A hafnium substitutional on carbon in 4H-CSi (4H polytype, hexagonal (h) C site, neutral, Hf relaxed off the site, like an interstitial beside a vacancy) was studied in DFT-PBEsol (remark: from a small supercell, whose images affect the defect strongly; rough, as it relaxed to another structure than r2SCAN's; that move may be an artifact of one k-point; rough, as its distortion may be an artifact of one k-point), where its interatomic distance between Hf and the closest of the carbon atoms neighboring it or its unrelaxed position equals 2.30 angstrom, its radial force constant for the shortest Hf–C contact (counting C atoms neighbouring Hf or its unrelaxed site) equals 7.1 eV/Å², its length of each of the 2 shortest Hf–Si contacts, counting neighbors of Hf and of its unrelaxed position equals 2.35 angstrom, its k_stretch(Hf–Si) for the 2 nearest Si neighbouring Hf or its starting site equals 17.0 eV/Å², its Hf–Si distance for the 3rd nearest Si atom among the neighbors of Hf and of its initial site equals 2.39 angstrom and its Hf–Si bond-stretching force constant (3rd closest Si atom among the neighbours of Hf and of its original site) equals 13.7 eV/Å².